Calculated properties

1. TiNiGa intermetallic [P-62m]: DFT-r2SCAN (remark: has imaginary modes) most imaginary phonon frequency -44 cm-1, highest phonon frequency 310 cm-1
2. NdCrO4 (neodymium chromium oxide) [I41/amd]: r2SCAN+U (remark: has imaginary modes) most imaginary phonon frequency -126 cm-1, highest phonon frequency 956 cm-1, highest longitudinal phonon frequency at gamma 945 cm-1
3. SrGaWO5 (strontium gallium tungsten oxide) [C2/c]: r2SCAN+U (remark: has imaginary modes) most imaginary phonon frequency -170 cm-1, highest phonon frequency 857 cm-1
4. Sr5Sb2OS [P4/mmm]: r2SCAN+rVV10 (remark: has imaginary modes) most imaginary phonon frequency -56 cm-1, highest phonon frequency 443 cm-1, highest longitudinal phonon frequency at gamma 377 cm-1
5. TbAg(C2O4)(SO4)·H2O [C2/m]: r2SCAN+rVV10 (remark: has imaginary modes) most imaginary phonon frequency -245 cm-1, highest phonon frequency 3749 cm-1, highest longitudinal phonon frequency at gamma 3749 cm-1
6. CaNbO2N [P21/c]: DFT-r2SCAN (remark: has imaginary modes) most imaginary phonon frequency -335 cm-1, highest phonon frequency 892 cm-1
7. Ba3Gd4O9 [R32]: DFT-r2SCAN (remark: has imaginary modes) most imaginary phonon frequency -24 cm-1, highest phonon frequency 644 cm-1
8. Cs2P3 [Fmmm]: r2SCAN+rVV10 (remark: has imaginary modes) most imaginary phonon frequency -30 cm-1, highest phonon frequency 524 cm-1
9. 4H-RhBaO3: DFT-r2SCAN (remark: has imaginary modes) most imaginary phonon frequency -83 cm-1
10. PdAgP2O7 [C2]: DFT-r2SCAN (remark: has imaginary modes) most imaginary phonon frequency -86 cm-1
11. CuNdOTe [P4/nmm]: DFT-r2SCAN (remark: has imaginary modes) most imaginary phonon frequency -17 cm-1, highest phonon frequency 531 cm-1, highest longitudinal phonon frequency at gamma 523 cm-1
12. beta-K2SO4-type MoRb2O4: DFT-r2SCAN (remark: has imaginary modes) most imaginary phonon frequency -37 cm-1, highest phonon frequency 919 cm-1, highest longitudinal phonon frequency at gamma 919 cm-1
13. Sr2Sb2O2Se3 [C2/m]: DFT-r2SCAN (remark: has imaginary modes) most imaginary phonon frequency -56 cm-1, highest phonon frequency 634 cm-1, highest longitudinal phonon frequency at gamma 634 cm-1
14. WMoO6 [R3m]: DFT-r2SCAN (remark: has imaginary modes) most imaginary phonon frequency -50 cm-1, highest phonon frequency 1062 cm-1, highest longitudinal phonon frequency at gamma 1062 cm-1
15. Sr2SnTe3 (strontium tin telluride) [Immm]: r2SCAN+rVV10 (remark: has imaginary modes) most imaginary phonon frequency -59 cm-1, highest phonon frequency 162 cm-1, highest longitudinal phonon frequency at gamma 162 cm-1
16. BiAs3S6 [P21/m]: r2SCAN+rVV10 (remark: has imaginary modes) most imaginary phonon frequency -53 cm-1, highest phonon frequency 379 cm-1, highest longitudinal phonon frequency at gamma 378 cm-1
17. Gd2Ti2O7 (gadolinium titanium oxide) [C2/m]: DFT-r2SCAN (remark: has imaginary modes) most imaginary phonon frequency -32 cm-1, highest phonon frequency 919 cm-1, highest longitudinal phonon frequency at gamma 919 cm-1
18. Ti2Mn2LaSr3O12 [R-3m]: r2SCAN+U (remark: has imaginary modes) most imaginary phonon frequency -234 cm-1, highest phonon frequency 839 cm-1, highest longitudinal phonon frequency at gamma 836 cm-1
19. Mg6CrO8 (magnesium chromium oxide) [Fm-3m]: r2SCAN+U (remark: has imaginary modes) most imaginary phonon frequency -142 cm-1, highest phonon frequency 714 cm-1, highest longitudinal phonon frequency at gamma 705 cm-1
20. LuRu3O9 [P21/m]: DFT-r2SCAN (remark: has imaginary modes) most imaginary phonon frequency -106 cm-1, highest phonon frequency 798 cm-1
21. Ta4GaTe4Se4 [F-43m]: r2SCAN+rVV10 (remark: has imaginary modes) most imaginary phonon frequency -217 cm-1, highest phonon frequency 269 cm-1
22. Ba2LaNbO6 [Pn-3]: DFT-r2SCAN (remark: has imaginary modes) most imaginary phonon frequency -73 cm-1, highest phonon frequency 776 cm-1
23. Sr2YVO6 (strontium yttrium vanadium oxide) [C2/m]: DFT-r2SCAN (remark: has imaginary modes) most imaginary phonon frequency -57 cm-1, highest phonon frequency 790 cm-1
24. AgCuZrS3 (silver copper zirconium sulfide) [Cmcm]: DFT-r2SCAN (remark: has imaginary modes) most imaginary phonon frequency -26 cm-1, highest phonon frequency 340 cm-1, highest longitudinal phonon frequency at gamma 334 cm-1
25. MnSnF4 (manganese tin fluoride) [P-1]: r2SCAN+U (remark: has imaginary modes) most imaginary phonon frequency -13 cm-1, highest phonon frequency 486 cm-1, highest longitudinal phonon frequency at gamma 484 cm-1
26. Sr2CrWO6 [I4/mmm]: r2SCAN+U (remark: has imaginary modes) most imaginary phonon frequency -96 cm-1, highest phonon frequency 872 cm-1
27. Ag2Mg2F7 [Fd-3m]: DFT-r2SCAN (remark: has imaginary modes) most imaginary phonon frequency -41 cm-1
28. orthorhombic WSnO4: DFT-r2SCAN (remark: has imaginary modes) most imaginary phonon frequency -10 cm-1, highest phonon frequency 974 cm-1
29. BaLaCuO3 [Cmcm]: DFT-r2SCAN (remark: has imaginary modes) most imaginary phonon frequency -35 cm-1, highest phonon frequency 710 cm-1, highest longitudinal phonon frequency at gamma 710 cm-1
30. In2SiF8 [C2/m]: r2SCAN+rVV10 (remark: has imaginary modes) most imaginary phonon frequency -115 cm-1, highest phonon frequency 867 cm-1, highest longitudinal phonon frequency at gamma 866 cm-1
31. La3NbO7 (lanthanum niobium oxide) [C2221]: DFT-r2SCAN (remark: has imaginary modes) most imaginary phonon frequency -64 cm-1, highest phonon frequency 785 cm-1, highest longitudinal phonon frequency at gamma 785 cm-1
32. UNb3O10 (uranium niobium oxide) [Fddd]: r2SCAN+U (remark: has imaginary modes) most imaginary phonon frequency -69 cm-1, highest phonon frequency 986 cm-1, highest longitudinal phonon frequency at gamma 968 cm-1